Calculated properties

Calculations on the band of the in-plane vibration of H bonded to three Mo (the lower in wavenumber of 2 such; one mode per cell) at the reacting site after the step H2O → OH* + H* (H2O dissociates at a bond to H) on Mo(110) with a (2×1) half-layer of O in threefold hollows (supercell cross-section 1.1 nm²) with r²SCAN+rVV10 (remark: not checked against measurements; the product may have lower forms) yield an infrared intensity (per cell, field normal to the surface) of 0.7 km/mol.
With LAK ΔSCF on r²SCAN geometries, we obtain for an In atom (neighbours O at 2.08, 2.08, 2.09, 2.21 and 2.25 Å; nearest metal In at 3.14 Å; 2.89 Å from the defect) at interstitial H (charge +1; as a hydroxyl; nearest metals Zn at 2.4 Å, In at 2.6 Å, Zn at 2.8 Å, In at 2.9 Å and In at 2.9 Å) in amorphous In-Zn oxide (In:Zn = 2:1) (remark: not checked against measurements; a learned potential made the glass; without the cell's charged background, about 0.2 eV higher per unit of positive charge) a core-level In 3d binding-energy shift (relative to its element's mean in the defect-free film) of 0.27 eV.
Calculations on SiH2I adsorbed on the Ru/Si-terminated (110) facet of RuSi with CsCl-type structure at an Cl precoverage of 7.2 per nm² (cell cross-section 0.97 nm^2) with rev-vdW-DF2 (remark: this method missed its lab check on clean surfaces; the surface itself rearranges; the layer rearranges into a higher form than its reference, and a lower one may exist) yield a formation energy (against SiH4(g), HI(g) and H2(g)) of -1.56 eV and a change in adsorption energy from the clean surface (positive if weaker) of 0.75 eV.
With RPBE ΔSCF on r²SCAN+rVV10 geometries, we obtain for a Cl atom (bonded to Ti of the surface; accepting an H bond from N; one of 2 alike) of reacted Cl2 (split into 2 × Cl (on Ti)) on TiN(111), with a full layer of NH in the places of the next N (coverage 1.08 per nm²) (remark: not checked against measurements; an idealized termination; other products may be lower) a core-level Cl 2p3/2 binding-energy shift (relative to Cl bonded to Cl in gaseous Cl2, after adding the adsorbate-free surface's work function) of -7.45 eV.
Calculations on the loss of one H atom from adsorbed SiH4 to the Rh(111) surface, leaving SiH3* and H*, at a fluorine precoverage of 11.9 atoms per nm² (cell cross-section 1.01 nm^2) with RPBE//rev-vdW-DF2 (remark: an adsorbed state may be short-lived) yield a reverse activation barrier from the separately adsorbed products of 0.22 eV.
Calculations on the dissociation of adsorbed EtCpH into adsorbed EtCp and H on Ir(100) (EtCpH: 1-ethylcyclopentadiene) with optB88-vdW//rev-vdW-DF2 (remark: the same calculation in rev-vdW-DF2 missed its lab check) yield an activation barrier from the adsorbed reactant of 0.40 eV and an energy of the transition state relative to the gas-phase reactant of -2.63 eV.
Calculations on a free-standing 3.92 nm thick (0001) film of Ta2N [P-3m1] (24 atomic layers, both faces Ta-terminated and cut 1.26 Å above the next N layer, 300 K, current along [11-20]) with r²SCAN (remark: not checked against measurements) yield a ballistic conductance per width (Fermi level shifted by -0.2 eV) of 26.4 G₀/nm, a ballistic conductance per width (Fermi level shifted by -0.1 eV) of 25.3 G₀/nm, a ballistic conductance per width (Fermi level shifted by +0.1 eV) of 29.2 G₀/nm and a ballistic conductance per width (Fermi level shifted by +0.2 eV) of 29.9 G₀/nm.
With RPBE, we obtain for Ta diffusion along the coincidence interface of Mo(001) with TiN(001) (8:9 coincidence cell, rotation angle 45°, TiN strained by -0.7% and -0.7%) (remark: the same calculation in r2SCAN missed its lab check; an idealized interface) a segregation energy from its most stable site in bulk Mo (negative if bound) of -0.36 eV.
Calculations on diffusion of the O self-interstitial along the Σ13 (510)[001] symmetric tilt grain boundary in rock-salt MgO (q = -2 e) with r²SCAN (remark: this method missed its lab check; no finite-size charge correction) yield a migration barrier (along [001]) of 0.49 eV.
Calculations on Mn on Si's site in 3C-SiC [F-43m] (3C polytype, charge 0, spin 3/2, about Cs symmetry, nucleus: Si with 4 C at 1.88 to 1.89 Å, 3.09 Å from the atom with the most spin, mean of 2 alike, the lower in isotropic coupling's size of 2 such) with r²SCAN on HSE06 geometries (remark: the isotropic part lacks core polarization) yield an isotropic ²⁹Si hyperfine coupling a of -10.7 MHz and an axial ²⁹Si hyperfine coupling b (A∥ = a + 2b) of -0.75 MHz.
Calculations on perovskite BaTiO3 with 1 K for Ba and 1 Nb for Ti in 8 formula units (one quasi-random cell, stress-free, space group Cm, pseudocubic axes a ≤ b ≤ c) with GGA-PBEsol (remark: not checked against measurements; the cell is polar, so this may be a frozen ferroelectric's response; includes local shifts around the defects) yield an ionic polarization from formal charges of 21.4 μC/cm².
With CCSD(T)//ωB97X-D3(BJ), we obtain for TaCl2Br2⁺ formation from gas-phase TaCl3Br2 (e⁻ + TaCl3Br2 → TaCl2Br2⁺ + Cl + 2e⁻) (remark: not checked against measurements) a thermochemical threshold energy at 0 K of 10.55 eV.
Calculations on solid Gd(C13H28N3)3 (C13H28N3 has SMILES CC(C)N=C([N-]C(C)C)N(C(C)C)C(C)C) (molecular solid in P21/c, primitive cell of 4 formula units, assumed to pack like the corresponding cerium compound) with r²SCAN-D4//rev-vdW-DF2 (remark: the same calculation in rev-vdW-DF2 missed its lab check on differences between like compounds) yield a static sublimation energy (no vibrations) of 147.0 kJ/mol, a sublimation enthalpy at 298 K (estimated as the static energy minus 2RT) of 142.0 kJ/mol and a D4 dispersion part of the static sublimation energy of 122.4 kJ/mol.
Calculations on CH3C(O)CHC(CH2)O adsorbed on Al/Ru-terminated RuAl(110) with RPBE//rev-vdW-DF2 (remark: the same calculation in rev-vdW-DF2 missed its lab check) yield a formation energy (against CH4(g), H2O(g) and H2(g)) of 6.44 eV.
With HSE06 on r²SCAN geometries, we obtain for a Ga atom (with a share of the trapped electrons; neighbours O at 1.87, 1.94 and 1.95 Å; nearest metal Ga at 2.46 Å; 1.35 Å from the defect) at an O vacancy (charge 0; the missing O was bonded to 3 Ga; nearest metals Ga at 1.4 Å, Ga at 1.7 Å, Ga at 2.0 Å, Ga at 3.3 Å and Ga at 3.7 Å) in amorphous mixed oxide of indium, gallium and zinc in the atomic proportions 1:4:1 (remark: such values missed their lab check; a learned potential made the glass; includes a lasting rearrangement of the glass) a quadrupole coupling C_Q of ⁷¹Ga of -28.3 MHz and a field-gradient asymmetry η of 0.29.
Calculations on Al(EtCp)Cl adsorbed on Al-terminated Ni2Al3(10-11) with rev-vdW-DF2 yield a shortest bond from adsorbate Al to surface Al of 2.64 Å, a shortest bond from adsorbate C to surface Al of 2.08 Å, a shortest bond from adsorbate Cl to surface Al of 2.38 Å, a longest C-C bond length within the adsorbate of 1.56 Å, a Al-C bond length within the adsorbate of 1.98 Å and a Al-Cl bond length within the adsorbate of 2.40 Å.